Calculated properties

Q: What does HSE06 give for the C-Ge pair (CO–GeSi) in alpha-quartz silicon(IV) oxide (charge -1, spin 1/2, about C1 symmetry, nucleus: O with 2 Si at 1.59 to 1.63 Å, 2.76 Å from the atom with the most spin)?
A: The principal ¹⁷O hyperfine value (smallest in size) is -5.08 MHz, the principal ¹⁷O hyperfine value (middle in size) is -5.50 MHz, the principal ¹⁷O hyperfine value (largest in size) is -9.27 MHz and the core-polarization part of the isotropic ¹⁷O hyperfine coupling is 0.63 MHz.

Q: What does HSE06 give for C at the Al position (CAl) in sapphire (aluminium oxide) (charge 0, spin 1/2, about C3 symmetry, nucleus: O with 4 Al at 1.85 to 2.00 Å, 3.86 Å from the atom with the most spin, mean of 3 alike)?
A: The principal ¹⁷O hyperfine value (smallest in size) is -5.85 MHz, the principal ¹⁷O hyperfine value (middle in size) is -5.88 MHz, the principal ¹⁷O hyperfine value (largest in size) is -8.17 MHz and the core-polarization part of the isotropic ¹⁷O hyperfine coupling is 0.40 MHz.

Q: What does HSE06 give for the Sn-vacancy pair (SnHf–VO) in monoclinic hafnium dioxide (charge +1, spin 1/2, on the O site with 3 Hf at a mean 2.08 Å, about C1 symmetry, nucleus: O with 3 Hf at 2.06 to 2.09 Å, 3.54 Å from the atom with the most spin) (remark: this charge is never the stable one)?
A: The principal ¹⁷O hyperfine value (smallest in size) is -5.20 MHz, the principal ¹⁷O hyperfine value (middle in size) is -5.23 MHz, the principal ¹⁷O hyperfine value (largest in size) is -11.7 MHz and the core-polarization part of the isotropic ¹⁷O hyperfine coupling is 1.56 MHz.